DFT results

| Compound | Case | Method | Remark | Result |
|---|---|---|---|---|
| amorphous SiO2 with 4.1 OH per nm² | trimethoxy(phenyl)silane adsorbed, 1.45 nm² cell | r2SCAN+rVV10 | one patch of a glass that a learned potential made; the slab has a lower form | adsorption-induced dipole moment per cell, positive if its positive end points away from the surface 0.30 e Å; adsorption-energy ZPE correction 0.07 eV; harmonic-limit adsorption entropy at 250 °C, 1 bar -231 J/(mol K) |
| a-Al$_2$O$_3$ (7.2 OH/nm²) | butanal adsorbed, 1.11 nm² surface unit cell | r2SCAN+rVV10 | includes a surface proton's move; one patch of a glass that a learned potential made; the slab has a lower form | adsorption-induced dipole moment per cell, positive if its positive end points away from the surface 0.53 e Å; adsorption-energy ZPE correction 0.08 eV; harmonic-limit adsorption entropy at 250 °C, 1 bar -187 J/(mol K) |
| amorphous Si$_2$N$_2$O surface terminated with 1.7 NH$_2$, 3.4 OH and 3.4 NH groups per nm² | SiH4 adsorbed, 1.18 nm² surface unit cell | r2SCAN+rVV10 | one patch of a glass that a learned potential made; the slab has a lower form | adsorption-induced dipole moment per cell, positive if its positive end points away from the surface -0.02 e Å; adsorption-energy ZPE correction 0.05 eV; harmonic-limit adsorption entropy at 250 °C, 1 bar -113 J/(mol K) |
| pristine Cu(111) | 1,3-dimethylimidazol-2-ylidene adsorbed, 0.88 nm² surface unit cell | r2SCAN+rVV10 | - | adsorption-induced dipole moment per cell, positive if its positive end points away from the surface 1.00 e Å; work function change upon adsorption -2.05 eV; adsorption-energy ZPE correction 0.02 eV; harmonic-limit adsorption entropy at 250 °C, 1 bar -174 J/(mol K) |
| pristine Ru(0001) | methanesulfonic acid adsorbed, 1.01 nm² surface unit cell | r2SCAN+rVV10 | a lower, reacted state exists | adsorption-induced dipole moment per cell, positive if its positive end points away from the surface 0.89 e Å; work function change upon adsorption -1.61 eV; adsorption-energy ZPE correction -0.04 eV |
| non-crystalline TiO$_2$ with 4.1 OH nm⁻², on which O-H* + MoOF$_4$ → O-MoOF$_3$* + HF has taken place | H2 adsorbed, 1.46 nm² surface unit cell | r2SCAN+rVV10 | one patch of a glass that a learned potential made; the reference surface relaxed to a lower form | adsorption-induced dipole moment per cell, positive if its positive end points away from the surface 0.05 e Å; adsorption-energy ZPE correction 0.09 eV; harmonic-limit adsorption entropy at 250 °C, 1 bar -92 J/(mol K) |
| pristine W(110) | NH3 adsorbed on a full inhibitor layer of aniline (bound by aniline → C6H6N* + ½ H2; 2.0 per nm²), 1.48 nm² surface unit cell | r2SCAN+rVV10 | the reference surface relaxed to a lower form | adsorption-induced dipole moment per cell, positive if its positive end points away from the surface 0.16 e Å; work function change upon adsorption -0.19 eV; adsorption-energy ZPE correction 0.12 eV; harmonic-limit adsorption entropy at 250 °C, 1 bar -153 J/(mol K) |
| hydroxylated monoclinic ZrO2(-111), with 4.5 bridging OH per nm² | tricarbonyl(1,3-cyclohexadiene)ruthenium adsorbed, 1.33 nm² cell | r2SCAN+rVV10 | - | adsorption-induced dipole moment per cell, positive if its positive end points away from the surface 0.12 e Å; adsorption-energy ZPE correction 0.03 eV; harmonic-limit adsorption entropy at 250 °C, 1 bar -198 J/(mol K) |
| clean NiAl(110) surface | MoCl5 adsorbed, 0.92 nm² surface unit cell | r2SCAN+rVV10 | - | adsorption-induced dipole moment per cell, positive if its positive end points away from the surface -0.61 e Å; work function change upon adsorption 1.19 eV; adsorption-energy ZPE correction 0.01 eV; harmonic-limit adsorption entropy at 250 °C, 1 bar -189 J/(mol K) |
| H-terminated Si(100)-(2×1), one H per surface dimer atom | SiH2I2 adsorbed, 1.18 nm² surface unit cell | r2SCAN+rVV10 | - | adsorption-induced dipole moment per cell, positive if its positive end points away from the surface -0.07 e Å; adsorption-energy ZPE correction 0.01 eV; harmonic-limit adsorption entropy at 250 °C, 1 bar -173 J/(mol K) |
| a-Si$_3$N$_4$ with 4.3 NH$_2$/nm² and 4.3 NH/nm² | MoCl5 adsorbed, 1.16 nm² surface unit cell | r2SCAN+rVV10 | includes a surface proton's move; one patch of a glass that a learned potential made; the slab has a lower form | adsorption-induced dipole moment per cell, positive if its positive end points away from the surface -1.45 e Å; adsorption-energy ZPE correction 0.08 eV; harmonic-limit adsorption entropy at 250 °C, 1 bar -201 J/(mol K) |
| pristine Mo(110) | trichloro(cyclopentadienyl)hafnium adsorbed, 1.12 nm² surface unit cell | r2SCAN+rVV10 | the adsorbed molecule has a nearly broken bond | adsorption-induced dipole moment per cell, positive if its positive end points away from the surface 0.52 e Å; work function change upon adsorption -0.88 eV; adsorption-energy ZPE correction -0.01 eV; harmonic-limit adsorption entropy at 250 °C, 1 bar -204 J/(mol K) |
| TiN(111) with a full monolayer of O at the next-layer N lattice sites and 1/3 ML H bonded to O | H2 adsorbed, 0.93 nm² surface unit cell | r2SCAN+rVV10 | - | adsorption-induced dipole moment per cell, positive if its positive end points away from the surface -0.01 e Å; work function change upon adsorption 0.02 eV; adsorption-energy ZPE correction 0.06 eV; harmonic-limit adsorption entropy at 250 °C, 1 bar -71 J/(mol K) |
| wurtzite CoO(0001) with 5.7 bridging OH per nm² (a model of cobalt's native oxide) | H2 adsorbed on a full inhibitor layer of aniline (bound by aniline + OH* → C6H6N* + H2O; 3.6 per nm²), 1.40 nm² cell | r2SCAN+rVV10 | includes a rearrangement of the surface; the reference surface relaxed to a lower form | adsorption-induced dipole moment per cell, positive if its positive end points away from the surface 0.01 e Å; adsorption-energy ZPE correction 0.07 eV; harmonic-limit adsorption entropy at 250 °C, 1 bar -84 J/(mol K) |
| chlorinated monoclinic HfO2(-111), with 2.3 terminal Cl and 6.9 bridging Cl per nm² | (dimethylamino)trimethylsilane adsorbed, 1.31 nm² cell | r2SCAN+rVV10 | includes the strain of a crowded layer | adsorption-induced dipole moment per cell, positive if its positive end points away from the surface 0.12 e Å; adsorption-energy ZPE correction 0.03 eV; harmonic-limit adsorption entropy at 250 °C, 1 bar -175 J/(mol K) |
| amorphous WO$_3$ with an OH density of 4.1 nm⁻², as a model of native W oxide | tetrakis(tert-butoxo)hafnium adsorbed, 1.46 nm² surface unit cell | r2SCAN+rVV10 | one patch of a glass that a learned potential made | adsorption-induced dipole moment per cell, positive if its positive end points away from the surface 0.66 e Å; adsorption-energy ZPE correction 0.06 eV; harmonic-limit adsorption entropy at 250 °C, 1 bar -251 J/(mol K) |
| OH-functionalized 4H-SiC(0001) with one group on each top-layer Si atom | MoF6 adsorbed, 0.98 nm² surface unit cell | r2SCAN+rVV10 | an electron probably moves on adsorption; on the hexagonally stacked one of this polytype's two terraces | adsorption-induced dipole moment per cell, positive if its positive end points away from the surface -0.29 e Å; adsorption-energy ZPE correction -0.02 eV; harmonic-limit adsorption entropy at 250 °C, 1 bar -130 J/(mol K) |